Within DFT-r2SCAN, germanium (space group Fd-3m, cubic) (relaxed shear on the (111) plane in the [11-2] direction at a fixed hydrostatic pressure of −2 GPa, stress and strain measured from equilibrium at that pressure) is found to have a length of the most stretched Ge–Ge bond at 38.5% shear strain of 2.585 angstrom and a length of the most stretched Ge–Ge bond at 42% shear strain of 2.594 angstrom.